Calculated properties

compound & space group & system & theory & result \\
\hline
ClPb₂Sb & R3̄m & - & the study of doping limits (r2SCAN, against HSE06's band edges) & p-type doping limit above the valence-band top -0.68 eV \\
AlFeO₅Ti & C2/m & - & r2SCAN+U & shear modulus 82 GPa; Young's modulus 214 GPa \\
EuGeZn & P6₃/mmc & (101̄2) surface plane & DFT-r2SCAN & adsorption energy of whole NH3 in r2SCAN -0.84 eV \\
Cd₇Cu₁₆FeS₁₆Sn₈Te₁₆ & Fmm2 & - & r2SCAN+rVV10 & calculated band gap 0.1 eV \\